DFT results

| Compound | Symmetry | Theory | Remark | Result |
|---|---|---|---|---|
| orthorhombic potassium copper titanium selenide (K2Cu2TiSe4) | P222, No. 16 | r2SCAN meta-GGA | the crystal is unstable | reaction energy for release of solid selenium 1.11 eV per Se atom |
| orthorhombic barium lanthanum thorium selenide (BaLa2ThSe6) | Pmc21, No. 26 | r2SCAN+rVV10 | the crystal is unstable | reaction energy for release of solid selenium 2.40 eV per Se atom |
| tetragonal thallium indium gallium selenide (Tl2InGaSe4) | I-42m, No. 121 | r2SCAN+rVV10 | - | reaction energy for release of solid selenium 1.32 eV per Se atom; first-step mass loss due to Se release 17.4 % |
| orthorhombic lutetium silver selenide (LuAgSe2) | P212121, No. 19 | r2SCAN meta-GGA | the crystal is unstable | reaction energy for release of solid selenium 0.35 eV per Se atom |